iron (Fe) in Im-3m, decohesion at a (100) layer of antimony atoms substituting for iron, Sb areal density 3.22 nm⁻², i.e. 1 per 4 in-plane primitive cells, uncharged cell, interlayer spacing 1.39 Å at the cut / PBEsol (remark: not checked against measurements) / change in the rigid work of separation per Sb atom (from the pure crystal's) -2.25 eV / peak traction (in rigid separation) 33.2 GPa / relative change in the peak traction (from the pure crystal's) -19.1 %